Calculated properties

| formula | symmetry | theory | formation enthalpy [eV/atom] |
|---|---|---|---|
| NbNiSi | Cmcm, No. 63 | r2SCAN | -0.69 |